Simulation summary

compound  space group  method  bulk modulus [GPa]
orthorhombic ZrNiSi  No. 62  r²SCAN  173
orthorhombic Ba2As2S5  No. 29  r2SCAN+rVV10  31